Calculated properties

[HSE06] LiNbO3-type MgSnO3: average volume per atom = 11.1 Å^3/atom